First-principles data

With ωB97M-V//r2SCAN+rVV10, we obtain for the etch step (*O)Si(CH3)3 + HF(g) + MeOH(g) → (*O)SiF(CH3)2 + CH3OH(g) + CH4(g) (HF replacing CH3, with MeOH as the proton's relay) on α-cristobalite SiO2(101) with mixed OSiMe3/OH termination (2.4 and 2.4 nm⁻², respectively) (surface unit cell of 1.63 nm²) (remark: not checked against measurements; a better way to the gas may need less) a desorption energy of both gaseous products of 0.94 eV.
Calculations on the etch step *Zr + *OH + HF(g) + NH3(g) → *Zr-F + H2O(g) + NH3(g) (HF turning OH into H2O, with NH3 as the proton's relay) on hydroxylated monoclinic ZrO2(-111) slab with 2.3 terminal OH, 2.3 bridging OH and 2.3 H2O per nm² of surface (1.33 nm² supercell) with RPBE//r2SCAN+rVV10 (remark: not checked against measurements; a better way to the gas may need less; the product is barely a minimum) yield a desorption energy of both gaseous products of 0.76 eV.